Calculated properties

Task: estimate the DD-PBE0 on HSE06 geometries result for a vacancy–tin defect pair (V_Ga–Sn_Ga) in zinc-blende GaAs [F4̄3m] (charge -1, spin 1/2, about C1 symmetry, nucleus: As with 3 Ga at 2.45 to 2.46 Å, with the most spin) (remark: probably depends on the cell's size; sensitive to the k-mesh; rough, as it's sensitive to the k-mesh).
Answer: CQ(⁷⁵As) 52.6 MHz